DFT results

formula & functional & remark & shortest bond from adsorbate Br to surface Mo [Å] & Si-H bond length within the adsorbate [Å] & Si-Br bond length within the adsorbate [Å] \\
\hline
SiHBr2 adsorbed on Si-terminated hexagonal MoSi2(10-11) & rev-vdW-DF2 & the surface itself rearranges; a bond is so stretched that an adsorbate may be little more than its pieces; some starts fell apart, so it may be short-lived & 2.75 & 1.50 & 2.29 \\